According to PBEsol on HSE06 geometries, Sc on Ga's site next to interstitial N in wurtzite GaN (P63mc) (charge 0, spin 1/2, about C1 symmetry, nucleus: Ga with 4 N at 1.93 to 1.96 Å, 4.48 Å from the atom with the most spin) has a quadrupole coupling eQVzz/h of ⁶⁹Ga of 5.15 MHz and a net spin on the atom (in its Voronoi cell) of 0.003 electrons.
At the r2SCAN on HSE06 geometries level, In on Ga's site next to a vacancy of Ga in beta-Ga2O3 (C2/m) (charge -2, spin 1/2, on the Ga site with 4 O at a mean 1.84 Å and the Ga site with 6 O at a mean 2.00 Å, about Cs symmetry, nucleus: Ga with 6 O at 1.91 to 2.11 Å, 1.97 Å from the atom with the most spin, mean of 2 alike) shows a quadrupole coupling eQVzz/h of ⁶⁹Ga of 11.5 MHz and a net spin on the atom (in its Voronoi cell) of -0.008 electrons.